Calculations on InAlGa2As2P2 (Pm) with DFT-HSE06 yield a mean distance from Ga to its 4 nearest neighbours of 2.421 Å and a mean distance from Al to its 4 nearest neighbours of 2.421 Å. With HSE12s, we obtain for the (11-20) surface of CrZrCN (R3m) (4.7 Å film) (remark: not the ground state) a calculated band gap of 0.00 eV. Calculations on the Sn_Sb defect (site 2 of 2) in a sheet of Bi₃InSb₂Te₉ (substitution level 1/4) with DFT-PBEsol yield a lattice constant a of 4.295 Å, a lattice constant b of 11.28 Å, a height between the outermost atoms of 7.483 Å, a mean distance from the doped site to its 6 nearest neighbours of 3.060 Å and a change in area per atom of -0.418 %. With HSE06+D3(BJ), we obtain for the S_O defect (site 1 of 3) in USeO₅ (P2₁/m) (substitution level 1/20) (remark: doubtful: it includes the strain energy of another functional's geometry) a substitution energy of 2.49 eV.